[LDA on r²SCAN+rVV10 geometries] unsupported 2-cation-layer (111) slab cleaved from ferroelectric o-Hf0.5Zr0.5O2 (Pca21), polar axis along c, alternating Hf and Zr planes, clean surfaces (remark: not checked against measurements; includes the effect of the field from its faces' net charge): surface excess energy per unit area relative to the parent crystal, averaged over both sides = 1.474 J m-2, relative energy ΔE referenced to monoclinic P21/c bulk = 1087.5 meV per cation
[PBEsol on r²SCAN+rVV10 geometries] unsupported 8-cation-layer (011) slab cleaved from ferroelectric o-HfO2 (Pca21), polar axis [001], (1×2) surface cell of 74 Å² with 3 × (F⁻ adsorbed on the P+ surface, F substituted for O on the P− surface) (remark: not checked against measurements; includes the effect of the field from its faces' net charge; it may have no barrier to the lower form; only metastable): surface excess energy per unit area, averaged over the top and bottom surfaces and referenced to the crystal and free HF and H2O at 0 K = 0.741 J m-2, formation energy relative to bulk monoclinic P21/c and gas-phase HF and H2O at 0 K = 274.7 meV per cation